DFT results

Formula & System & Theory & Remark & Result \\
\hline
gas-phase dissociation CuCp(OH)⁺ → Cu(OH)⁺ + Cp & - & ωB97M-V//ωB97X-D3(BJ) & not checked against measurements & dissociation energy at 0 K 3.03 eV \\
an O vacancy near the interface of amorphous Al2O3 on amorphous SiO2 & 0.1 Å into the amorphous SiO2 from interface 2, at a site bonded to 1 Al + 1 Si & TASK & one site in one model; a metastable level in HSE06; includes a wider rearrangement of the stack; not converged with the cell's size; the same calculation in HSE06 missed its lab check & (+1/0) charge transition level above the a-Al₂O₃ VBM 0.63 eV \\